- O-covered Ir(111) (0.25 ML, fcc sites, 2×2), surface Ir atom (bonded to 9 Ir, and to C of the adsorbate; 1.1 Å below the adsorbate-free surface's top heavy atom) beside intact adsorbed RuCp2, surface coverage 0.98 nm⁻²: r2SCAN+rVV10 (remark: partly dissociated, with a bond stretched by over 18%) shortest Ir–Ir bond 2.72 Å, maximum bond distance r$_{max}$(Ir–Ir) 2.78 Å, Ir–C bond length to the adsorbate 2.10 Å